Task: estimate the r2SCAN result for Mg2 P7 Ru12 (P-6).
Answer: distance between the nearest ruthenium and phosphorus atoms 2.19 angstrom and distance between the nearest magnesium and ruthenium atoms 2.85 angstrom

Q: What does r2SCAN give for Pd2Cu2As (C2/c)?
A: The distance between the nearest copper and arsenic atoms is 2.43 angstrom and the distance between the nearest palladium and arsenic atoms is 2.53 angstrom.